Compound & Theory & Remark & Result \\
\hline
the reaction SiF2CH3* → CH3* + SiF2* on Ru(0001) & RPBE//rev-vdW-DF2 & - & barrier height from the adsorbed reactant to the transition state 0.41 eV \\
the reaction CH2CHCCH* → CHCHCCH* + H* on Mo(110) & optB88-vdW//rev-vdW-DF2 & the same calculation in rev-vdW-DF2 missed its lab check & barrier height from the adsorbed reactant to the transition state 0.54 eV; ETS − E(gas-phase reactant) -4.09 eV \\